At the transition-state theory on r2SCAN+rVV10 level, the etch step (*O)3SiF + H2O(g) → (*O)2SiF(OH) + *OH (H2O breaking the Si-O back bond) on α-cristobalite SiO2(101) with 4.9 F per nm² (1.63 nm² cell) (remark: this method missed its lab check on barriers) shows a log10 of the rate of crossing the barrier in s⁻¹ (from the gas at 1 Torr, per free site, 25 °C) of -12.5, a log10 of the rate of crossing the barrier in s⁻¹ (from the gas at 1 Torr, per free site, 250 °C) of -6.2, a log10 of the rate of crossing the barrier in s⁻¹ (from the gas at 1 Torr, per free site, 600 °C) of -2.7, a log10 of the rate constant of crossing the barrier in s⁻¹ (from the adsorbed state, 25 °C) of -8.2, a log10 of the rate constant of crossing the barrier in s⁻¹ (from the adsorbed state, 250 °C) of 0.1 and a log10 of the rate constant of crossing the barrier in s⁻¹ (from the adsorbed state, 600 °C) of 4.5.
According to transition-state theory on rev-vdW-DF2//r2SCAN+rVV10, the etch step (*Si)SiF3 + HF(g) → *SiH + SiF4(g) (HF breaking the last Si-Si back bond; once the site has reacted with 2 HF) on H-terminated Si(110) (one H per surface Si atom) (1.25 nm² surface cell) (remark: r2SCAN+rVV10 missed its lab check on barriers) has a log10 of the rate of crossing the barrier in s⁻¹ (from the gas at 1 Torr, per free site, 25 °C) of -19.4, a log10 of the rate of crossing the barrier in s⁻¹ (from the gas at 1 Torr, per free site, 250 °C) of -10.0, a log10 of the rate of crossing the barrier in s⁻¹ (from the gas at 1 Torr, per free site, 600 °C) of -4.9, a log10 of the rate constant of crossing the barrier in s⁻¹ (from the adsorbed state, 25 °C) of -13.1 and a log10 of the rate constant of crossing the barrier in s⁻¹ (from the adsorbed state, 250 °C) of -2.7.